Computed values

Within ωB97M-V/C-PCM//B3LYP-D4, the aqueous cleavage of the Si-Ge bond of Si(GeH3)2F-GeH3 (a cluster model of SiGe) by F⁻ (3 further explicit waters, etchant at 1 mol/L, associative path) (remark: this method missed its lab check; ωB97M-V's barriers for Ge and SiGe are far above those from measured etch rates) is found to have a largest free energy barrier at 25 °C measured from the reactants or any preceding minimum of 40.8 kJ mol⁻¹ and a lg(k/s⁻¹) per bond from Eyring theory at 25 °C and c(etchant) = 1 mol/L of 5.6.

Ge-Ge bond cleavage by HF in the germanium cluster model GeH$_{2}$F-GeH$_{3}$ in water (associative attack at 1 molar etchant, with 3 more water molecules included explicitly) was studied in ωB97M-V/C-PCM//B3LYP-D4 (remark: this method missed its lab check; ωB97M-V's barriers for Ge and SiGe are far above those from measured etch rates), where its largest free energy barrier at 25 °C measured from the reactants or any preceding minimum equals 144.9 kJ mol⁻¹ and its lg(k/s⁻¹) per bond from Eyring theory at 25 °C and c(etchant) = 1 mol/L equals -12.6.

Within LC-ωPBE-D3(BJ)/SMD//B3LYP-D4, the aqueous cleavage of the In-O bond of In(OH)2(H2O)-OGa(OH)2(H2O) (a cluster model of an oxide of In, Ga, Zn or Sn, such as IGZO or ITO) by HF with H3O⁺ (with 3 extra explicit solvent waters and 1 molar etchant (already assembled), an alternative to the lowest-lying pathway found, new ligand first attaches to the metal center) (remark: this method missed its lab check; the metal has fewer neighbors than in many solids, so may react far more easily than its film; the metal may hold too few waters; ωB97M-V's barriers on metals are below measured ones; forms with a further bridge, which can be much lower, were left out) is found to have a largest free energy barrier at 25 °C measured from the reactants or any preceding minimum of 52.1 kJ mol⁻¹.

Within ωB97M-V/C-PCM//B3LYP-D4, the aqueous cleavage of the Si-O bond of Si(OH)2F-OSi(OH)3 (a cluster model of SiO2) by H3PO4 with H3O⁺ (3 further explicit waters, etchant at 1 mol/L, its parts already together, associative path) (remark: this method missed its lab check) is found to have a largest free energy barrier at 25 °C measured from the reactants or any preceding minimum of 62.4 kJ mol⁻¹ and a lg(k/s⁻¹) per bond from Eyring theory at 25 °C and c(preassociated etchant) = 1 mol/L of 1.9.

Within ωB97M-V/SMD//B3LYP-D4, the aqueous cleavage of the Si-O bond of SiF3-OB(OH)3⁻ (a cluster model of borosilicate glass) by acid hydrolysis with H3O⁺ (associative attack at 1 molar etchant, with 3 more water molecules included explicitly) (remark: this method missed its lab check) is found to have a largest free energy barrier at 25 °C measured from the reactants or any preceding minimum of 25.1 kJ mol⁻¹, a lg(k/s⁻¹) per bond from Eyring theory at 25 °C and c(etchant) = 1 mol/L of 8.4 and a log_10 of the second-order transition-state theory rate constant per bond in M⁻¹ s⁻¹ (25 °C, dilute limit) of 9.1.

Within r2SCAN-D4/SMD//B3LYP-D4, the attack by the O atom of aqueous NH$_{2}$OH on SiO$_{2}$ (modeled by the Si(OH)$_{2}$F-OSiH$_{3}$ cluster) with rupture of the Si–O bond (associative attack at 1 molar etchant, with 3 more water molecules included explicitly) (remark: this method missed its lab check) is found to have a largest free energy barrier at 25 °C measured from the reactants or any preceding minimum of 70.3 kJ mol⁻¹ and a lg(k/s⁻¹) per bond from Eyring theory at 25 °C and c(etchant) = 1 mol/L of 0.5.

Within ωB97M-V/SMD//B3LYP-D4, Ga–O bond cleavage in Ga(OH)$_{2}$(H$_{2}$O)-OGa(OH)$_{2}$(H$_{2}$O) (a cluster model of Ga$_{2}$O$_{3}$) by H$_{2}$PO$_{4}$⁻ in aqueous solution (3 additional explicit waters, etchant concentration 1 mol L⁻¹, via initial coordination of the entering ligand to the metal, not the lowest route located) (remark: this method missed its lab check; the metal has fewer neighbors than in many solids, so may react far more easily than its film; the metal may hold too few waters; ωB97M-V's barriers on metals are below measured ones; forms with a further bridge, which can be much lower, were left out) is found to have a largest free energy barrier at 25 °C measured from the reactants or any preceding minimum of 22.6 kJ mol⁻¹.

Within ωB97M-V/SMD//B3LYP-D4, the oxidation of the Si–Ge bond in the SiGe cluster model SiH$_{2}$F-GeH$_{3}$ by H$_{2}$O$_{2}$ in aqueous solution (extra explicit H2O: 3, etchant: 1 mol/L, reaction type: multistep oxidation) (remark: this method missed its lab check; ωB97M-V's barriers for Ge and SiGe are far above those from measured etch rates) is found to have a largest free energy barrier at 25 °C measured from the reactants or any preceding minimum of 85.7 kJ mol⁻¹, a lg(k/s⁻¹) per bond from Eyring theory at 25 °C and c(etchant) = 1 mol/L of -2.2 and a log_10 of the second-order transition-state theory rate constant per bond in M⁻¹ s⁻¹ (25 °C, dilute limit) of -2.2.